Simulation summary

With HSE06, we obtain for a neutral N monovacancy (V_N) (site 3 of 6) in monoclinic AlN6Sc3Y2 (Pm) (24-atom cell) a calculated maximum bandgap in the neighbourhood of the Fermi energy of 0.877 eV and a calculated energy gap between occupied and unoccupied states of 0.000 eV.